Simulation summary

| formula | theory | result |
|---|---|---|
| K$_{2}$Se$_{3}$(010)/Cs$_{2}$TeCl$_{6}$(100), coincidence cell 3 | r²SCAN+rVV10 | W$_{sep}$ 0.326 J/m²; shortest interfacial contact distance 3.00 Å; interface dipole Δ 0.113 eV |
| ZrNi$_{3}$(10$\bar{1}$0)/BaZrN$_{2}$(001) | r²SCAN+rVV10 | shortest interfacial contact distance 2.00 Å; interface dipole Δ 3.08 eV |